Simulation summary

Calculations on the Fr4HfTe4 (110) surface (I-42m, tetragonal) (5.5 Å film) with DFT (r2SCAN) yield a mean distance to the nearest neighbour of 3.245 Å, a distance between the film's outermost nuclei of 4.691 Å and a shortest distance between two atoms of 2.719 Å.
With hybrid DFT (HSE06), we obtain for the (001) surface of Ta2V2C3 (C2/m) (14.9 Å film) a density of states within about 0.2 eV of the Fermi level of 0.332 states/eV per atom.
With DFT (PBEsol), we obtain for the SrPtCuAl5 (010) surface (Imm2, orthorhombic) (10.9 Å film) a work function of 3.95 eV.
With DFT (r2SCAN), we obtain for the Sr2Ni2As2N (010) surface (C2/m, monoclinic) (5.9 Å film) a mean distance to the nearest neighbour of 2.146 Å, a distance between the film's outermost nuclei of 4.257 Å and a shortest distance between two atoms of 1.710 Å.